Computed values

## AlSi4As (Pmn21), temperature: 300
Boltzmann equation in r2SCAN results
mean lattice thermal conductivity in r2SCAN at 300 K: 42.3 W/(m K)
lattice thermal conductivity in its worst direction at 300 K by the Boltzmann equation in r2SCAN: 27.87 W/(m K)
ratio of the best direction's lattice thermal conductivity to the worst's at 300 K by the Boltzmann equation in r2SCAN: 2.20
mean width of the phonons, as a share of their frequency, at 300 K by the Boltzmann equation in r2SCAN: 0.30 %
share of the lattice thermal conductivity that is tunnelling between modes at 300 K by the Boltzmann equation in r2SCAN: 0.55 %

## copper(III) oxide (Cu₂O₃) (Fdd2, orthorhombic)
DD-r2SCANH with spin-orbit coupling results
excess of the least direct gap over the band gap by DD-r2SCANH: 0.00 eV

## wulfenite (lead molybdate), temperature: 300
derived from AMSET without the carriers' screening of phonons (r2SCAN's bands fitted to HSE06's, with spin-orbit coupling), and from the phonons' Boltzmann equation (r2SCAN) results
peak figure of merit with electrons at 900 K for the lattice scaled from 300 K: 0.58

## alpha-MnTe (P63/mmc)
r2SCAN+rVV10 results
free path beyond which half of the heat is carried at 300 K by the Boltzmann equation in r2SCAN: 6.7 nm
share of the heat-carrying phonons' scattering that is by four-phonon collisions at 300 K by the Boltzmann equation in r2SCAN: 14.0 %

## NaHf₄TiCo₅Sb₄Te₂ (P3m1, trigonal)
r²SCAN results
formation energy: -0.7 eV/atom

## CaBeSi (P6₃/mmc, hexagonal)
r2SCAN+rVV10 results
shear modulus: 58 GPa
Young's modulus: 136 GPa

## wurtzite beryllium selenide, temperature: 300, mass of: Be, mass: 22.2
Boltzmann equation in r2SCAN, with Be's mass set to 22.2 results
mean lattice thermal conductivity at 300 K by the Boltzmann equation in r2SCAN, with one element's mass changed: 52.63 W/(m K)
lattice thermal conductivity in its best direction at 300 K by the Boltzmann equation in r2SCAN, with one element's mass changed: 53.23 W/(m K)
lattice thermal conductivity in its worst direction at 300 K by the Boltzmann equation in r2SCAN, with one element's mass changed: 51.43 W/(m K)
ratio of the best direction's lattice thermal conductivity to the worst's at 300 K by the Boltzmann equation in r2SCAN, with one element's mass changed: 1.04
mean lattice thermal conductivity with one isotope of each element at 300 K by the Boltzmann equation in r2SCAN, with one element's mass changed: 61.01 W/(m K)
mean width of the phonons, as a share of their frequency, at 300 K by the Boltzmann equation in r2SCAN, with one element's mass changed: 0.39 %

## FePdSe (P4/nmm, tetragonal)
r²SCAN results
net magnetic moment: 0.0 μB/atom

## Ge₅Te₄Se (R3m, rhombohedral), temperature: 600, bands: hse06, carriers: electrons, doping: 19
perturbation theory (r2SCAN) results
electronic permittivity, as AMSET was given it: 35.1

## KNaAl2Bi2Sb6 (Pmn21), temperature: 600, bands: hse06, carriers: electrons, doping: 19
strained cells' levels (r2SCAN, without spin-orbit coupling) results
electrons' deformation potential: 2.9 eV

## double perovskite neodymium magnesium titanate
r2SCAN+rVV10 results
bulk modulus: 171 GPa

## TiVFe₄Ge₂ (R-3m, rhombohedral), double counting: fixed, bands: r2scan, kelvin: 600
r2SCAN+DMFT at 600 K with a fixed double counting, paramagnetic, with an assumed rate for phonons results
resistivity at 600 K by DMFT: 371 μΩ cm